| Crystal | Space group | Case | Method | Remark | Result |
|---|---|---|---|---|---|
| wurtzite AlN | - | Ge$_{\mathrm{Al}}$-Ti$_{\mathrm{Al}}$ complex, charge -1, spin 1/2, about Cs symmetry, nucleus: N with 3 Al at 1.80 to 2.00 Å and 1 Ti at 1.88 Å, 1.88 Å from the atom with the most spin | hybrid DFT (HSE06) | - | ¹⁴N A-tensor eigenvalue of smallest magnitude -3.60 MHz; nitrogen-14 hyperfine interaction tensor eigenvalue with the middle absolute value -3.72 MHz; largest-magnitude principal value of the ¹⁴N hyperfine tensor -4.87 MHz; core contribution to A$_{iso}$(¹⁴N) 1.16 MHz |
| gas-phase dissociative ionization e⁻ + S(OEt)2 → S(OEt) + OEt⁺ (rearranged) + 2 e⁻ | - | - | CCSD(T)//ωB97X-D3(BJ) | not checked against measurements | thermodynamic threshold energy at 0 K 9.07 eV |
| amorphous In-Zn-O with In:Zn = 1:2 | - | O atom (bonded to 2 In and 2 Zn; 2.91 Å from the defect) at an O vacancy holding one H (charge +1; as H on metal; the missing O was bonded to 1 In and 3 Zn; nearest metals Zn at 1.9 Å, Zn at 2.0 Å, In at 2.3 Å, Zn at 2.6 Å and Zn at 3.4 Å) | LAK on r²SCAN geometries | such values missed their lab check; a learned potential made the glass | ¹⁷O quadrupole coupling C_Q (eQV_zz/h) 2.26 MHz |
| fluorinated monoclinic HfO2(-111), with 18.3 F per nm², after adding 6.1 HF per nm² | - | one impact of a neutral 50 eV Ar atom, incident along the normal, aimed at a point 0.1 Å from the highest Hf atom, on a line that passes 1.11 Å from F 1.6 Å above the top and 1.72 Å from F 1.2 Å above the top, slab at 0 K, at the moment of the greatest force on the projectile | r²SCAN+rVV10 on r²SCAN geometries | not checked against measurements; one trajectory, not a mean | system potential energy measured from that of the unperturbed target and the free projectile 25.39 eV |
| gaseous SiCl2BrI | - | name: bromodichloroiodosilane | binary-encounter-Bethe (BEB) theory on G0W0 levels//ωB97X-D3(BJ) | this method missed its lab check | maximum total electron-impact ionization cross section 18.8 Å² |
| 4H-SiC | - | P$_{\mathrm{C}}$-P$_{\mathrm{Si}}$ complex, on the hexagonal site of C and the quasi-cubic site of Si, net spin 1 μB at charge +1 and 0 μB at charge 0 | DD-r²SCAN | one charge is never the lowest (negative U); from an extrapolated curve; such barriers missed their lab check, and real ones can be far lower | height of the crossing point above the initial-state minimum in the configuration coordinate diagram, electron capture at q = +1 0.04 eV; classical h⁺ capture barrier (CCD curve crossing, q$_{initial}$ = 0) 1.16 eV |
| hexagonal La$_{2}$O$_{3}$ | No. 164 | F$_{\mathrm{O}}$-Vac$_{\mathrm{O}}$ complex, charge -2, spin 3/2, on the O site with 6 La at a mean 2.73 Å and the O site with 4 La at a mean 2.39 Å, about Cs symmetry, nucleus: La with 5 O at 2.35 to 3.02 Å and 1 F at 2.91 Å, with the most spin, mean of 2 alike | DD-PBE0 on HSE06 geometries | the ground state is unsure | spin density integrated over the atom's Voronoi cell 0.382 electrons |
| H at an interstitial site in amorphous In-Ga-Zn oxide (In:Ga:Zn = 3:2:1 at. ratio) | - | 174-atom sample no. 5 | r²SCAN + transition-state theory | a learned potential made the glass; the activation energy is too high, to judge by measurements | log10 of the pre-exponential factor of the diffusion coefficient in cm²/s, q = +1, from 100 to 400 °C -2.7 |
| Cl-on-Co substitutional defect at the Σ9 (221)/[1$\bar{1}$0] symmetric tilt GB in CoSi$_{2}$ (fluorite structure) | - | one solute atom per 1.27 nm² | RPBE | not checked against measurements | segregation energy at the most stable site, relative to a substitutional site in bulk CoSi$_{2}$ (negative = favorable segregation) -0.06 eV |
| (101) face of alpha-cristobalite SiO$_{2}$ carrying 4.9 hydroxyls per square nanometre as single silanols | - | C atom (in C9H22O4V; bonded to 3 H and C; one of 6 alike) of the adsorbed product of the step O-H* + VO(OiPr)3 → O-V(OH)(OiPr)3*, coverage 0.61 per nm² | HSE06 ΔSCF on r²SCAN+rVV10 geometries | not checked against measurements; the product may have lower forms | core-level C 1s binding-energy shift (relative to C bonded to 3 H and C in gaseous VO(OiPr)3) 0.04 eV |
| conversion of adsorbed N$_{2}$O to adsorbed NO plus adsorbed nitrogen on Ru(0001) covered beforehand by 1.3 hfac per nm² | - | 1.59 nm² cell, hfac: hexafluoroacetylacetonate | optB88-vdW//rev-vdW-DF2 | the same calculation in rev-vdW-DF2 missed its lab check on clean surfaces' barriers; the clean surface's cell may differ in width | transition-state energy relative to that on the clean surface, both referenced to the gas phase 0.05 eV |
| α-Al$_{2}$O$_{3}$ | - | C$_{\mathrm{O}}$-Mg$_{\mathrm{Al}}$ complex, charge -1, spin 1, about C1 symmetry, nucleus: Al with 5 O at 1.87 to 2.01 Å and 1 C at 1.90 Å, 1.9 Å from the atom with the most spin | DD-PBE0 on HSE06 geometries | - | ²⁷Al quadrupolar coupling constant -14.0 MHz; spin density integrated over the atom's Voronoi cell 0.012 electrons |
| Al2 Pt1 | No. 225 | site-exchange disorder, long-range order parameter 0.74, where 1 is ordered and 0 random | DFT (PBEsol) | - | atomic RMSD from ideal lattice sites 0.19 Å; ε$_{max}$, largest principal strain against the volume-matched perfect crystal, in any cell, ±2 pp 0.7 % |
| OH-terminated anatase TiO$_{2}$(001) with 4.7 terminal OH groups per nm² | - | reaction O-Ti(OtBu)3* + H2O → O-Ti(OH)(OtBu)2* + tBuOH (co-reactant's ligand exchange; following O-H* + Ti(OtBu)4 → O-Ti(OtBu)3* + tBuOH; the grafted Ti is bonded to one O and one OH of the surface), 1.28 nm² cell | ωB97M-V//r²SCAN+rVV10 | r2SCAN+rVV10 missed its lab check on barriers | barrier height referenced to the adsorbed state 0.45 eV; E$_{TS}$ − E(separated reactants) -0.14 eV; reverse activation barrier measured from the adsorbed final state 0.07 eV |
| an O vacancy with added H near the interface of amorphous HfO2 on amorphous Al2O3 | - | 0.1 Å into the amorphous Al2O3 from interface 1 | DFT (r2SCAN) | one site in one model; not checked against measurements | binding energy versus interstitial H 5.8 Å into amorphous HfO$_{2}$, positive if bound, n-type limit with E$_{F}$ at the a-HfO$_{2}$ CBM 0.49 eV |
| Sn cluster of 2 atoms on the Si(111) surface, each top Si site bearing a single CH$_{3}$ | - | lowest form found, unreacted with the surface | HSE06+D3(BJ)//r²SCAN+rVV10 | the same calculation in r2SCAN+rVV10 missed its lab check | −E$_{form}$ per atom of the adsorbed cluster, relative to isolated adatoms (positive = stable) 0.99 eV; energy cost of splitting off one atom as an isolated adatom 1.98 eV; average energy per atom needed to remove all atoms of the cluster from the surface to vacuum as free atoms 1.47 eV |
| gaseous Sn(SH) | - | name: (sulfanyl)tin | binary-encounter-Bethe (BEB) theory on G0W0 levels//ωB97X-D3(BJ) | not checked against measurements | Maxwellian electron-impact ionization rate coefficient at T$_{e}$ = 2 eV 1.1e-15 m³/s; Maxwellian electron-impact ionization rate coefficient at T$_{e}$ = 3 eV 6e-15 m³/s; Maxwellian electron-impact ionization rate coefficient at T$_{e}$ = 5 eV 2.6e-14 m³/s; Maxwellian electron-impact ionization rate coefficient at T$_{e}$ = 10 eV 9.8e-14 m³/s |
| amorphous In-Zn oxide (In:Zn = 5:1) | - | In atom (bonded to 5 O; 3.75 Å from the defect) at an O vacancy (charge 0; the missing O was bonded to 3 In; nearest metals In at 1.6 Å, In at 1.7 Å, In at 2.0 Å and In at 3.8 Å) | LAK on r²SCAN geometries | such values missed their lab check, which had only other elements; a learned potential made the glass; the sign means little, as η is near 1 | ¹¹⁵In quadrupole coupling C_Q (eQV_zz/h) 87 MHz |
| amorphous In-Ga-O with In:Ga = 1:5 | - | O atom (bonded to 2 In and 2 Ga; 3.15 Å from the defect) at an O vacancy (charge +2; the missing O was bonded to 3 Ga; nearest metals Ga at 1.7 Å, Ga at 2.1 Å, Ga at 2.2 Å, Ga at 2.5 Å and Ga at 3.3 Å) | HSE06 on r²SCAN geometries | such values missed their lab check; a learned potential made the glass | ¹⁷O quadrupole coupling C_Q (eQV_zz/h) 2.01 MHz |
| V_N–F complex near the Al$_{2}$O$_{3}$/Al$_{0.25}$Ga$_{0.75}$N(0001) interface | - | 1.5 Å into the Al0.25Ga0.75N from interface 1, the Ga face, (0001), of Al0.25Ga0.75N against Al2O3 | DFT (r2SCAN) | one site in one model; the defect moves or rebonds away from this site; a lower state of another sort isn't counted; not checked against measurements | energy gain upon attaching an isolated fluorine atom with the electron chemical potential at the VBM of Al$_{0.25}$Ga$_{0.75}$N 3.75 eV |
| hexagonal GaN | - | As$_{\mathrm{N}}$-Mn$_{\mathrm{Ga}}$ complex, charge +2, spin 1, about C3v symmetry, nucleus: Ga with 4 N at 1.91 to 2.01 Å, 2.91 Å from the atom with the most spin, mean of 3 alike | PBEsol on HSE06 geometries | - | nuclear quadrupole coupling constant (NQCC) of gallium-69 26.0 MHz; spin density integrated over the atom's Voronoi cell 0.010 electrons |
| monoclinic Ga$_{2}$O$_{3}$ | - | S$_{\mathrm{O}}$-Vac$_{\mathrm{O}}$ complex, on the O site with 3 Ga neighbours at a mean 1.91 Å and the O site with 3 Ga neighbours at a mean 1.91 Å, net spin 1 μB at charge +1 and 0 μB at charge 0, in a metastable form at charge 0 | DD-r²SCAN | one charge is never the lowest (negative U) | generalized coordinate change ΔQ, charge states +1/0 5.87 amu^½ Å; ΔR$_{max}$ between charge states +1 and 0 0.61 Å |
| polar orthorhombic ZrO$_{2}$ (space group Pca2_1) with 3.12% of the cations replaced by La and 1.56% of the anions replaced by Cl | - | stress-free, one quasi-random Zr31LaO63Cl cell | r²SCAN+rVV10 | - | mean O bond length 2.150 Å |
| La-doped layered hexagonal ZnO with charge-compensating cation vacancies (La on 8.33%, vacancies on 4.17% of cation sites), layers held flat | - | stress-free, one quasi-random Zn42La4O48 cell | DFT-LDA | not checked against measurements | energy relative to the wurtzite phase 126.3 meV per formula unit |